First-principles data

## YHg2Al2 in I4/mmm
HSE06 hybrid DFT results
minimum optical phonon frequency ω_min at the Γ point (imaginary modes negative): 40.87 1/cm

## Cu5Zn4Ga in P4/mmm
PET-OMAD-S (machine-learned potential) results
minimum optical phonon frequency ω_min at the Γ point (imaginary modes negative): 63.04 1/cm

## C₁₂H₈AgN₅O₃ in #5
rVV10 results
minimum optical phonon frequency ω_min at the Γ point (imaginary modes negative): 17.70 1/cm

## ordered K₀.₅Na₀.₅AlGe in #99
DFT (PBEsol) results
minimum optical phonon frequency ω_min at the Γ point (imaginary modes negative): 63.78 1/cm

## AlMo5 in Cmmm
HSE06 hybrid DFT results
minimum optical phonon frequency ω_min at the Γ point (imaginary modes negative): 161.3 1/cm

## Zn6SSe2Te3 in Pm
PET-OMat-S (machine-learned potential) results
minimum optical phonon frequency ω_min at the Γ point (imaginary modes negative): 38.17 1/cm

## CuSbSn in #166
PET-OMat-S (machine-learned potential) results
remark: doubtful: it relaxed to a cell whose proportions differ from the given one's by over 8%
minimum optical phonon frequency ω_min at the Γ point (imaginary modes negative): 54.31 1/cm

## LaWO₄ in #65
DFT (PBEsol) results
minimum optical phonon frequency ω_min at the Γ point (imaginary modes negative): -59.27 1/cm

## ScYO₃ in #148
DFT (PBEsol) results
minimum optical phonon frequency ω_min at the Γ point (imaginary modes negative): 131.8 1/cm
average high-frequency dielectric constant: 4.111
isotropically averaged refractive index n(λ → ∞): 2.028
linear birefringence (e-ray index minus o-ray index): -0.145

## K₂Li₂HfTe₄ in #12
HISS results
minimum optical phonon frequency ω_min at the Γ point (imaginary modes negative): 59.01 1/cm

## Pt3CuNi4 in Pmm2
EAM (force field) results
minimum optical phonon frequency ω_min at the Γ point (imaginary modes negative): 39.40 1/cm

## Pt10GaPb in Pmmm
PET-MAD-S 1.6 (machine-learned potential) results
minimum optical phonon frequency ω_min at the Γ point (imaginary modes negative): 36.74 1/cm

## CdNi₅ in #65
DFT (PBEsol) results
minimum optical phonon frequency ω_min at the Γ point (imaginary modes negative): 128.4 1/cm

## Hf₅MoCo₄ in #123
SevenNet-l3i5 (machine-learned potential) results
minimum optical phonon frequency ω_min at the Γ point (imaginary modes negative): 23.07 1/cm

## BeMg₃SeTe₃ in #38
DFT (PBEsol) results
minimum optical phonon frequency ω_min at the Γ point (imaginary modes negative): 42.01 1/cm
average high-frequency dielectric constant: 5.878
isotropically averaged refractive index n(λ → ∞): 2.424

## Fr₃CuAg₂P₂ in #12
DFT (PBEsol) results
minimum optical phonon frequency ω_min at the Γ point (imaginary modes negative): 33.74 1/cm